DFT results

According to r²SCAN with HSE06 band edges, Fe on Rh's site in Sr3InRhO6 [R-3c] has a (0/+) CTL above the VBM of 0.87 eV and a (0/+) CTL below the CBM of 2.45 eV.